First-principles data

crystal, symmetry, method, remark, result
Ca6N3I2Cl, P-3m1, r2SCAN, -, shortest Ca–N distance 2.48 angstrom; shortest Ca–Cl distance 2.97 angstrom; shortest Ca–I distance 3.27 angstrom
cubic CHf3Zn3, Fd-3m, r2SCAN, -, Drude plasma energy ħΩ_p 1.92 eV; root mean square (RMS) electron velocity on the Fermi surface 1.93 ×10⁵ m/s; ρλ 28.9 ×10⁻¹⁶ Ω m²
tetragonal CaGa3Mg, I-4m2, r2SCAN, -, ρλ figure of merit along the worst transport axis 33.1 ×10⁻¹⁶ Ω m²
Ti4C2O, C2/m, r2SCAN, -, formation enthalpy -1.40 eV atom⁻¹
tetragonal ErRu2Si2, I4/mmm, r2SCAN, "metallic, and in good metals electrons carry most of the heat", Pugh ratio (K/G) 1.94; longitudinal speed of sound 5.70 km s⁻¹; transverse speed of sound 3.15 km s⁻¹; average sound speed v_avg 3.51 km s⁻¹; θ_Debye 412 K; κ_min 1.0 W/(m·K)
tetragonal Cl10PbSr4, I4/m, HSE06, -, calculated band gap 5.72 eV
monoclinic Au2Ca6NS, P21/c, r²SCAN+rVV10, -, formation enthalpy -1.03 eV atom⁻¹
triclinic Nb2S9, P-1, r²SCAN+rVV10, -, elastic constant C44 20.6 GPa; elastic constant C55 17.2 GPa; elastic constant C66 13.6 GPa; elastic constant C14 6.3 GPa; elastic constant C15 8.8 GPa; elastic constant C16 7.8 GPa
orthorhombic ZnO (zinc oxide), Pbca, r²SCAN shifted to the HSE06 gap, -, calculated offset of the absorption onset above the band gap 0.03 eV; energy at which direct absorption first reaches 10 per micrometre 3.28 eV; α_direct at λ = 589 nm 0.00 per μm; ideal solar cell efficiency for a 0.5 μm thick absorber with direct absorption only 10.6 %
tetragonal HfMgNi2, P4/mmm, r2SCAN, -, spectral reflectance R(λ) at 450 nm 43 %; spectral reflectance R(λ) at 550 nm 40 %; spectral reflectance R(λ) at 633 nm 44 %; spectral reflectance R(λ) at 650 nm 45 %
tetragonal InNTi2Zr, P4/mmm, r2SCAN, -, Zr 4d partial density of states at the Fermi level per eV per Zr atom 0.49; Ti 3d partial density of states at the Fermi level per eV per Ti atom 0.73; In 5s partial density of states at the Fermi level per eV per In atom 0.004; In 5p partial density of states at the Fermi level per eV per In atom 0.082; N 2p partial density of states at the Fermi level per eV per N atom 0.056
rhombohedral MnO12S3Ti, R3c, HSE06, -, calculated smallest valence-to-conduction band separation at the same k-point 2.87 eV
orthorhombic Hf2IrPt, Cmcm, r2SCAN, -, ε′(633 nm) 4.1; ε2 at 633 nm 20
tetragonal Co2RhTa, P4/mmm, r2SCAN, -, mean Bader charge on tantalum atoms 1.37 e; mean Bader charge on cobalt atoms -0.23 e; mean Bader charge on rhodium atoms -0.92 e
rhombohedral CrF3K3O3, R3, r2SCAN, -, mean atomic volume 15.9 Å3/atom
tetragonal ordered Cs0.8Rb0.2F, I4/m, r2SCAN, -, conduction-band effective mass 0.44 mₑ
orthorhombic BiTe3Zr4, Pmmn, r²SCAN+rVV10, -, mean Bader charge on bismuth atoms -0.98 e; mean Bader charge on zirconium atoms 1.07 e; mean Bader charge on tellurium atoms -1.10 e
orthorhombic CaGaS4Sc, Imma, r2SCAN, -, shortest Ga–S distance 2.28 angstrom; shortest Sc–S distance 2.57 angstrom; shortest Ca–S distance 2.73 angstrom
RbMnAs, P4/nmm, r²SCAN+rVV10, -, modulus of rigidity (G) 18.5 GPa; elastic modulus (E) 45.5 GPa; Poisson's ratio (μ) 0.23; mass per unit volume 4.58 g/cm³; bulk modulus (K) 27.1 GPa; universal anisotropic index 1.4
trigonal AmCrO6Te, P-31c, r²SCAN+U, -, tellurium 5s occupation number per atom 0.7; occupied Te 5s band center relative to the valence band maximum -10.90 eV; tellurium 5p occupation number per atom 1.2; occupied Te 5p band center relative to the valence band maximum -7.11 eV; oxygen 2p occupation number per atom 4.9; occupied O 2p band center relative to the valence band maximum -4.24 eV
hexagonal YBi (yttrium bismuthide), P63/mmc, r²SCAN+rVV10, -, interband part of Im ε(ω) at a photon energy of 3 eV 12; interband part of Im ε(ω) at a photon energy of 5 eV 12
Tl3Pr2DyTe6, C2/m, r²SCAN+rVV10, -, electron effective mass me* along the a direction 0.40 mₑ; electron effective mass along the b axis 0.48 mₑ; effective electron mass along c* 3.4 mₑ
orthorhombic Rh5TiZr6, Immm, r2SCAN, -, zirconium 4d occupation number per atom 2.9; normalized first moment of the occupied Zr 4d projected density of states about EF -2.66 eV; titanium 3d occupation number per atom 3.0; normalized first moment of the occupied Ti 3d projected density of states about EF -1.29 eV; rhodium 4d occupation number per atom 8.3; normalized first moment of the occupied Rh 4d projected density of states about EF -3.20 eV
TlCrSeO6, P312, r2SCAN, -, largest local spin moment inside an integration sphere 2.24 Bohr magnetons
monoclinic O6Si2TlY, C2/c, r²SCAN shifted to the HSE06 gap, -, static refractive index n(0) 1.86; ε∞ 3.45; n at 589 nm 1.89; Δn(λ → ∞) 0.054; optical anisotropy Δn (589 nm) 0.060; Abbe number 37
Cs2(SH)I, P21/m, r²SCAN+rVV10, -, E_hull 17 meV per atom; crystal binding energy relative to isolated atoms 2.97 eV atom⁻¹; mass per unit volume 4.13 g/cm³; formation enthalpy with spin-orbit coupling -1.282 eV atom⁻¹
tetragonal Al2CuGa, P4/mmm, r2SCAN, -, unsigned quadrupole coupling constant (QCC) of Al 1.97 MHz; Al NQR frequency ν_NQR (highest line) 0.590 MHz
orthorhombic P4PtSr3, Immm, r2SCAN, -, color coordinate L* 65; redness (a*) 5; b* 4; metric chroma C*ab 6
monoclinic AgAuS2Te2, P2/c, r²SCAN+rVV10, -, color coordinate L* 72; redness (a*) 0.00; b* 4; metric chroma C*ab 4
monoclinic MnO4V, Pc, r²SCAN+U, -, electron effective mass along the b axis 1.1 mₑ; conduction-band effective mass at 6° from [101] 1.5 mₑ; conduction-band effective mass at 3° from [10−1] 5.2 mₑ
Na2PdC2, P-3m1, r2SCAN, -, modulus of rigidity (G) 21.4 GPa; elastic modulus (E) 56.0 GPa; Poisson's ratio (μ) 0.31; mass per unit volume 3.27 g/cm³; bulk modulus (K) 35.1 GPa; universal anisotropic index 14
tetragonal Cu2LiPSe4, I-42m, r2SCAN, -, electron effective mass for density of states calculations 2.4 mₑ; effective density of states in the conduction band at 300 K 9.5e+19 cm⁻³; gap to the next-higher conduction band 0.59 eV; hole eff. mass 0.77 mₑ; effective hole mass for density of states calculations 2.2 mₑ; effective density of states for holes at T = 300 K 8e+19 cm⁻³